Computed values

DFT (PBEsol) predicts that the band of the O-H stretch of OH bonded to Si (one mode per cell) at the reacting site before the step O-SiMe3* + InMe3 → O-InMe2* + SiMe4 (earlier: SiMe3(NMe2) binds at O-H and loses NMe2 as HNMe2) on hydroxylated (101) face of α-cristobalite SiO₂ with 4.9 OH nm⁻² present as single silanols (1.6 nm² cell) (remark: not checked against measurements; rough, from few k-points) has a total in-plane IR intensity per cell (both components added) of 250 km/mol.
rev-vdW-DF2 predicts that the band of the umbrella of CH3 bonded to Si (one mode per cell) at the reacting site after the step SiH3CH3(g) → SiH2CH3* + H* (at an adatom and the nearest rest atom (bare Si and bare Si)) on clean Si(111)-(2×2) adatom surface (1.5 nm² cell) (remark: not checked against measurements; the product may have lower forms) has an absolute IR intensity A per cell (E-field perpendicular to the surface) of 1.3 km/mol.
r2SCAN+rVV10 predicts that the band of the antisymmetric deformation of CH3 bonded to three Ru (2 modes per cell) at the reacting site after the step AlMe2(OiPr) → AlMe(OiPr)* + Me* on bare Ru(0001) (1.0 nm² cell) (remark: not checked against measurements; the product may have lower forms) has an absolute IR intensity A per cell (E-field perpendicular to the surface) of 0.2 km/mol.
rev-vdW-DF2 gives the band of the bend of IrH bonded to 9 Ir and Si (the higher in wavenumber of 2 such; one mode per cell) at the reacting site after the step SiH3* → SiH2* + H* (earlier: SiH4 dissociates at its bond to H) on uncovered (111) face of iridium (1.0 nm² cell) (remark: not checked against measurements; one H had left the Si atom beforehand, which the equation doesn't show; the product may have lower forms) an absolute IR intensity A per cell (E-field perpendicular to the surface) of 0.3 km/mol.
DFT (PBEsol) gives the band of the symmetric Rh-Al stretch of Al bonded to two C and three Rh (mixed with the motion of the slab's own bonds; one mode per cell) at the reacting site before the step Cl* + AlMe2* → AlMe2Cl (earlier: AlMe2Cl monomer dissociates at its bond to Cl) on bare Rh(111) (1.0 nm² cell) (remark: not checked against measurements) an absolute IR intensity A per cell (E-field perpendicular to the surface) of 3.1 km/mol.
DFT (PBEsol) gives the band of the O-H stretch of OH bonded to two Al (mixed with the O-H stretch of weakly hydrogen-bonded OH bonded to two Al; one mode per cell) at the reacting site before the step O-H* + (O)2MoF4* → (O)3MoF3* + HF (earlier: MoF6 binds at O-H and loses F as HF, then the grafted group loses F as HF to another O-H) on hydroxyl-terminated α-Al₂O₃(0001) (15.3 μ-OH/nm²) (1.4 nm² cell) (remark: not checked against measurements) an absolute IR intensity A per cell (E-field perpendicular to the surface) of 5.7 km/mol.
DFT (PBEsol) gives the band of the antisymmetric N-H stretch of weakly hydrogen-bonded NH2 bonded to Si (one mode per cell) at the reacting site before the step N-H* + B2H6 → N-B2H5* + H2 on β-Si₃N₄(0001) with NH₂ and NH coverages of 6.0 and 6.0 nm⁻² (1.5 nm² cell) (remark: not checked against measurements) an absolute IR intensity A per cell (E-field perpendicular to the surface) of 7.7 km/mol.
r2SCAN+rVV10 predicts that the band of the symmetric C-H stretch of CH2 bonded to two C (mixed with the symmetric C-H stretch of CH3 bonded to C; one mode per cell) at the reacting site after the step O-H* + Si(nPr)Cl3 → O-Si(nPr)Cl2* + HCl on OH-covered monoclinic HfO₂(1̄11) (2.3 terminal OH nm⁻², 2.3 bridging OH nm⁻²) (1.3 nm² cell) (remark: not checked against measurements; the product may have lower forms) has an absolute IR intensity A per cell (E-field perpendicular to the surface) of 24 km/mol.